Simulation summary

Formula  System  Method  Remark  log10 kf(200 °C) in s⁻¹  log10 kf(300 °C) in s⁻¹  log10 kf(400 °C) in s⁻¹
WO2Cl2* → WO2Cl* + Cl* on the Si-terminated tetragonal WSi2(112) surface with 4.8 CH3/nm² preadsorbed  A = 1.24 nm²  harmonic transition-state theory on r2SCAN+rVV10//rev-vdW-DF2  the same calculation in rev-vdW-DF2 missed its lab check on clean surfaces' barriers; the surface itself rearranges; the layer rearranges into a higher form than its reference, and a lower one may exist; the barrier may be far too high, as the path may not begin at the reactant's lowest pose; the saddle has no imaginary mode on a rigid slab; may be too fast, as any rise to the separated fragments isn't counted  -2.1  0.5  2.4